First-principles data

At the DFT-PBEsol level, perovskite SrZrO3 with 2 Ca for Sr in 8 formula units (one quasi-random cell, stress-free) (remark: not checked against measurements) shows an energy measured from the phase-separated perovskites 0.75 SrZrO₃ + 0.25 CaZrO₃ of 32.8 meV per formula unit.